Simulation summary

compound, symmetry, method, E_f [eV/atom]
hexagonal Ag5Au, P-62m, DFT (r2SCAN), -0.04
Rb2ZrSi3O9, P63/m, DFT (r2SCAN), -3.07